Calculated properties

Calculations on interstitial H near the Al2O3/In-terminated InP(001) interface (4.4 Å into the amorphous Al2O3 from interface 1, the upper cation-terminated (001) face of InP against Al2O3, bonded to 1 O at charge +1, bonded to 2 Al at charge -1) with HSE (remark: one site in one model; a metastable level; this method missed its lab check; includes rebonding) yield a mass-weighted displacement ΔQ between the charge states (0/-1) of 5.3 amu^½ Å.

With rev-vdW-DF2, we obtain for the band of the O-H stretch of weakly hydrogen-bonded OH bonded to Si (mixed with the O-H stretch of weakly hydrogen-bonded OH bonded to La and Si; one mode per cell) at the reacting site after the step La-O-H* + Hf(NMe2)4 → La-O-Hf(NMe2)3* + HNMe2 (earlier: LaCp3 binds at O-H and loses Cp as CpH, then H2O replaces the grafted group's Cp with OH, releasing CpH (twice)) on α-cristobalite SiO2(101) slab bearing 4.9 single silanols (≡Si-OH) per square nanometer of surface (supercell cross-section 1.6 nm²) (remark: such values missed their lab check in r2SCAN+rVV10; other bonds also changed, which the equation doesn't show; the product may have lower forms) a harmonic wavenumber of 3540 cm-1.

With LAK ΔSCF on r2SCAN geometries, we obtain for an In atom (with a share of the trapped electrons; neighbours O at 2.12, 2.13, 2.13 and 2.51 Å; nearest metal Ga at 2.53 Å; 3.01 Å from the defect) at interstitial H (charge -1; as a hydroxyl; nearest metals Ga at 2.2 Å, Ga at 2.4 Å, In at 2.7 Å, In at 3.0 Å and Ga at 3.2 Å) in amorphous In-Ga oxide (In:Ga = 1:5) (remark: not checked against measurements; a learned potential made the glass; metals trap two of the electrons, and in HSE06 such forms are almost never as stable as charge +1; includes a lasting rearrangement of the glass; without the cell's charged background, about 0.2 eV higher per unit of positive charge) a core-level In 3d binding-energy shift (relative to its element's mean in the defect-free film) of -0.08 eV.

Calculations on a C atom (bonded to 3 H and O; C-O 1.44 Å) of intact adsorbed SiPh(OMe)3 on OH-terminated amorphous Al2O3 (7.2 OH nm⁻²) (areal coverage of 0.45 per square nanometer) with r2SCAN on r2SCAN+rVV10 geometries (remark: one small patch, and a learned potential made the glass; the surface is metastable, as it has a lower form) yield a Bader charge of C (ground state) of 0.45 e, a Bader charge of C (with the core hole, counting its charge) of -0.56 e and an adsorbate's gain of Bader electrons with the core hole (which overstates the charge transfer) of 0.06.

With B3LYP-D4/C-PCM with no outer waters, we obtain for [Fe(C4H4O6)(OH)(H2O)3]- in aqueous media (distorted trigonal bipyramidal, quintet, ligand bound by 1 carboxyl O, protonated at alcohol O ×2; ligand, in any protonation state: L-tartrate) a O-H bond length of the most positive H of 0.970 Å, a zero-point energy of 468.1 kJ/mol and a coordination number of Fe of 5.

Calculations on SiN(CH2CH(CH3)(O))(CH3)2* + H* formation from SiHN(CH2CH(CH3)(O))(CH3)2* on a (111)-oriented Ni surface with harmonic transition-state theory on optB88-vdW//rev-vdW-DF2 (remark: the same calculation in rev-vdW-DF2 missed its lab check on barriers) yield a log10 of the forward rate constant in s⁻¹ (200 °C) of 9.8, a log10 of the forward rate constant in s⁻¹ (300 °C) of 10.4, a log10 of the forward rate constant in s⁻¹ (400 °C) of 10.8 and a log10 of the backward rate constant in s⁻¹ (300 °C, per site at unit coverages) of 8.7.

Calculations on O-vacancy defect near the interface of an amorphous La2O3 film on amorphous HfO2 (distance to interface 2 = 0.4 Å, in a-HfO2, neighbors 3 × Hf, 1 × La, EF − E_VBM(a-La2O3) = 0, μ from the O2 molecule) with HSE (remark: one site in one model; not converged with the cell's size; not checked against measurements) yield a formation energy (charge +1) of 2.89 eV and a formation energy (charge -2) of 14.84 eV.

With r²SCAN, we obtain for Si_i diffusion in tantalum(III) nitride (space group #189) a Bader charge of Si (at the transition state) of 1.31 e, a magnetic moment of Si (at the transition state) of 0 μB, a relaxation volume (at the transition state) of 16.5 Å³, a shortest Si-N distance (at the transition state) of 1.72 Å and a shortest Si-Ta distance (at the transition state) of 2.19 Å.

With DD-r2SCAN, we obtain for titanium at the hafnium position next to gallium at the hafnium position in ordered Hf0.5Zr0.5O2 (space group #7) (ordered alloy, lowest-energy configuration for each charge state) (remark: the pair may not be bound; the supercell may bias an open shell's anisotropy; not checked against measurements) a lowest principal value of the elastic dipole (positive if it expands the crystal) (charge -3, Fermi level at the valence band top) of 1.9 eV, a middle principal value of the elastic dipole (positive if it expands the crystal) (charge -3, Fermi level at the valence band top) of 7.2 eV and a highest principal value of the elastic dipole (positive if it expands the crystal) (charge -3, Fermi level at the valence band top) of 13.3 eV.

Calculations on a Ga atom (bonded to 4 O; to 5 O without the defect; 2.44 Å from the defect) at an O vacancy (charge +2; the missing O was bonded to 2 Ga and 2 Zn; nearest metals Ga at 2.1 Å, Zn at 2.2 Å, Zn at 2.4 Å, Ga at 2.4 Å and Zn at 3.2 Å) in amorphous phase of In-Ga-Zn-O with 2:1:3 cation stoichiometry with r²SCAN (remark: not checked against measurements; a learned potential made the glass; without the cell's charged background, about 0.2 eV higher per unit of positive charge; with the core hole its sign may differ) yield an initial-state Ga 1s binding-energy shift (relative to its element's mean in the defect-free film) of 0.59 eV and an initial-state Ga 1s binding-energy shift (relative to the same atom without the defect) of 0.41 eV.

With r²SCAN, we obtain for tin at the zinc position next to lithium at the zinc position in B4 zinc monoxide (global-minimum configuration found for each charge state) (remark: not checked against measurements) a relaxation volume (charge +1, Fermi level at the valence band top) of 7.5 Å³, a relaxation volume (charge +1, Fermi level at the conduction band bottom) of 9.2 Å³, a slope of the formation energy with tensile biaxial strain in the (001) plane (charge +1, Fermi level at the valence band top) of -163 meV/%, a slope of the formation energy with tensile strain under uniaxial stress along [100] (charge +1, Fermi level at the valence band top, minimum over orientations) of -43 meV/% and a slope of the formation energy with tensile strain under uniaxial stress along [100] (charge +1, Fermi level at the valence band top, maximum over orientations) of -42 meV/%.

With r²SCAN, we obtain for a Zn atom (bonded to 4 O; 2.86 Å from the defect) at an O vacancy holding one H (charge +1; as H on metal; the missing O was bonded to 2 In and 2 Zn; nearest metals In at 1.8 Å, In at 2.1 Å, Zn at 2.4 Å, Zn at 2.7 Å and Zn at 2.9 Å) in amorphous phase of In-Ga-Zn-O with 5:1:6 cation stoichiometry (remark: such values missed their lab check; a learned potential made the glass; includes a lasting rearrangement of the glass; the sign means little, as η is near 1) a quadrupole coupling C_Q of ⁶⁷Zn of -19.5 MHz and a field-gradient asymmetry η of 0.94.

Calculations on an In atom (bonded to 5 O; to 6 O without the defect; 3.99 Å from the defect) at an O vacancy holding two H (charge +2; as one H on metal and a hydroxyl; the missing O was bonded to 3 In; nearest metals In at 1.9 Å, In at 2.3 Å, In at 2.7 Å, Zn at 3.3 Å and Zn at 3.4 Å) in amorphous oxide of In and Zn in the atomic ratio 1:1 with LAK on r2SCAN geometries (remark: such values missed their lab check, which had only other elements; a learned potential made the glass; includes a lasting rearrangement of the glass) yield a quadrupole coupling C_Q of ¹¹⁵In of 329 MHz.

Calculations on a C atom (bonded to 3 H and Si; one of 3 alike) of intact adsorbed SiMe3(OMe) on clean C54 TiSi2(001) surface (areal coverage of 0.64 per square nanometer) with RPBE ΔSCF on r2SCAN+rVV10 geometries (remark: its lab check passed, but had no case like this; the thin slab distorts; the surface is metastable, as it has a lower form; at best metastable, as a reacted form is lower; a bond of the surface opens; the hole is probably overscreened in this small cell) yield a core-level C 1s binding energy (from the Fermi level, calibrated to one measured line) of 284.94 eV.

With GGA-PBEsol, we obtain for random substitution of aluminum by iridium in scandium trialuminide (space group #221) (12.0 defects per 100 lattice sites, i.e. 16% of the Al sublattice) a density of 5.19 g/cm³ and a volume change from the perfect crystal with as many sites (uncertain by 0.5 points or more) of -3.1 %.

With r2SCAN+rVV10, we obtain for an MFM capacitor at V = 0 (film: Pca21 Hf0.5Zr0.5O2 (001), both electrodes: TiN (111) with Ti termination) (8 cation planes thick, ordered alloy, rock-salt TiN strained to fit the film, abrupt single-domain model, polarization counted from cubic fluorite, with 1/2 O removed and 1/2 N added for each outermost cation at its top interface, polarized away from the top interface) (remark: the same calculation in HSE06 missed its lab check; the film became distorted at an interface) an electron barrier (interface that the polarization points away from) of 1.12 eV, an electron barrier (interface that the polarization points toward) of 0.41 eV, a hole barrier (interface that the polarization points away from) of 3.45 eV and a hole barrier (interface that the polarization points toward) of 4.16 eV.